Computed values

DFT (r2SCAN) run on MnFe4Si3 (#38) finished: formation energy from the elements = -0.27 eV per atom
DFT (r2SCAN) run on Sc5Ge4 (#64) finished: D_calc = 4.76 g/cm3, E_compound − E_competing phases = -7 meV per atom, cohesive energy (E_coh) = 4.89 eV per atom, DOS at the Fermi level = 0.36 per eV per atom
DFT (r2SCAN) run on Sr2CaMoO6 (P21/c) finished: magnetic moment = 0.00 μB per atom
DFT (r2SCAN) run on zinc-blende AlP (F-43m) finished: formation energy from the elements = -0.74 eV per atom; vs experiment: formation enthalpy -166.6 kJ/mol (sphalerite)
isotropic Eliashberg theory in r2SCAN run on Sc2BeSi3 (#191), spin-orbit: if heavy finished: superconducting critical temperature T_c (isotropic Migdal–Eliashberg, r2SCAN, with any spin–orbit coupling correction) = 0.0 K
r2SCAN, with independent particles run on VW2Mo2 (#12) finished: imaginary part of the film's refractive index at 193 nm = 3.21, index of refraction of the film at 193 nm = 1.13, thickness needed to block 193 nm light to OD 3 = 34 nm
DFT (r2SCAN) run on ScCrO3 (Pnma) finished: shear modulus μ = 107 GPa, Young modulus = 276 GPa
DFT (r2SCAN) run on Ru3Rh5 (#25) finished: formation energy from the elements = 0.01 eV per atom
hybrid DFT (HSE06) run on lithium yttrium borate (#14) finished: computed smallest valence-to-conduction band separation at the same k-point = 6.59 eV, computed E_g (with SOC) = 6.59 eV
r2SCAN, quasi-harmonic to first order run on tetragonal strontium disilicide finished: r2SCAN-calculated average linear thermal expansivity at T = 300 K = 16.2 ×10⁻⁶ K⁻¹, mean α_L (r²SCAN, 300–1000 K) = 17.4 ×10⁻⁶ K⁻¹, average Grüneisen parameter at 300 K (r2SCAN) = 1.57, constant-volume thermal pressure coefficient at 300 K from the r2SCAN functional = 2.61 MPa/K
Eliashberg theory (on r2SCAN's linear response, with PBEsol's spin-orbit correction) run on ScHf4N5 (#166) finished: Sommerfeld constant from r2SCAN with any spin-orbit coupling correction included = 10.68 mJ/(mol K²), anisotropic Eliashberg T_c (r2SCAN, with any spin-orbit correction) = 8.5 K, λ_ep = 0.73, T_c (isotropic Migdal–Eliashberg) = 7.9 K, relative width of the superconducting gap distribution on the Fermi surface in r2SCAN, with any spin-orbit coupling correction = 42 %, clean-limit London penetration depth (r2SCAN, with any spin-orbit correction) = 35 nm
a fit to the RPA's screening (on r2SCAN's bands) run on Bi2GeTe4 (#166) finished: range-separation parameter μ = 1.16 Å⁻¹
strained cells' stresses (r2SCAN+rVV10) run on Sb2TeSe2 (#166) finished: longitudinal elastic modulus (AMSET input) = 62 GPa
r2SCANh run on Ag2HgSiSe2S2 (#1) finished: computed smallest valence-to-conduction band separation at the same k-point = 1.89 eV, D_calc = 5.81 g/cm3, E_compound − E_competing phases = 29 meV per atom
DFT (r2SCAN) run on YHf3N4 (#166) finished: shear modulus μ = 163 GPa, Young modulus = 403 GPa
DFT (r2SCAN) run on manganese distannide(111) surface (#140) finished: WF = 4.15 eV
r2SCAN+U run on Mg2CoV2O8 (#64) finished: volume = 11.0 Å³ per atom
the Boltzmann equation for a metal (on r2SCAN's electron-phonon coupling, with PBEsol's spin-orbit correction) run on ordered Hf0.75Zr0.25C (#221) finished: electron mean free path λ at 300 K (r2SCAN, with any SOC correction) = 23.5 nm, phonon-limited electrical resistivity at 300 K = 16.91 micro-ohm cm, line resistivity at 8 nm linewidth and 300 K (square cross-section, r2SCAN with any spin-orbit coupling correction) = 47.0 micro-ohm cm, r2SCAN Drude scattering time τ of electrons at 300 K, including any SOC correction = 28.7 fs, ratio of worst-direction to best-direction resistivity in r2SCAN, after any SOC correction = 1.00, phonon-limited resistivity at 300 K along the most conductive direction (r2SCAN, with any spin-orbit correction) = 16.91 micro-ohm cm
r2SCAN+rVV10 run on CuIn2AsTe2 (#119) finished: formation energy from the elements = -0.34 eV per atom
Boltzmann equation in r2SCAN+rVV10 run on Ca2In2SeS4 (P-3m1) finished: off-diagonal fraction κ_OD/κ_L at 300 K (BTE, r2SCAN) = 1.98 %, anisotropy factor κ_lat(max)/κ_lat(min) at T = 300 K from the BTE with the r2SCAN meta-GGA = 4.81, smallest eigenvalue of the κ_L tensor at 300 K (r2SCAN-BTE) = 2.05 W/(m·K), mean ratio of phonon line width to phonon frequency at 300 K (DFT-BTE, r2SCAN) = 1.41 %, r2SCAN orientation-averaged lattice thermal conductivity κ_lat at T = 300 K (dispersion included for layered and chain crystals) = 7.25 W/(m·K)
DFT (r2SCAN) run on PbTi3O7(011) surface (#11) finished: surface energy per unit area = 0.70 J m⁻²
DD-r2SCANH with spin-orbit coupling run on magnesium telluride (#216) finished: computed bandgap energy = 3.86 eV; vs experiment: band gap 3.4 eV (zincblende, direct, low temperature)
DFT (r2SCAN) run on rubidium hexafluororuthenate(V) (#166) finished: max. atomic moment = 1.63 μ_B, saturation magnetic polarisation J_s = 0.00 T, E(lowest non-FM order) − E(FM) = -2 meV per magnetic atom
G₀W₀@r2SCAN, with spin-orbit coupling where it matters, averaged at 300 K, over all directions run on Hg2ZnS3 (#36), start: r²SCAN, carriers: electrons finished: ⟨m_e*⟩ (G₀W₀) = 0.12 m₀